DFT results

The recoil ejection of O from the surface of reconstructed F-terminated amorphous Al2O3 (1.11 nm² slab at 0 K, O launched at 12.66 eV along the outward normal from 1.41 Å below the top atom, 3 bonds to substrate Al, single run) was studied in r2SCAN molecular dynamics (remark: a learned potential made the glass), where its out-of-plane kinetic energy of the oxygen atom at 58.94 fs equals 0.96 eV.
The recoil ejection of O from the surface of bare bixbyite In2O3(111) (one run with a 7.03 eV kick on the outermost O, 3-fold O-In bonded to the surface, 25° from the outward normal at a random open azimuth, 1.78 nm² surface cell at 0 K) was studied in r2SCAN molecular dynamics, where its out-of-plane kinetic energy of the oxygen atom at 7.05 fs equals 4.61 eV, its out-of-plane kinetic energy of the oxygen atom at 14.23 fs equals 2.67 eV, its out-of-plane kinetic energy of the oxygen atom at 25.15 fs equals 1.40 eV, its out-of-plane kinetic energy of the oxygen atom at 38.99 fs equals 0.73 eV and its out-of-plane kinetic energy of the oxygen atom at 58.45 fs equals 0.43 eV.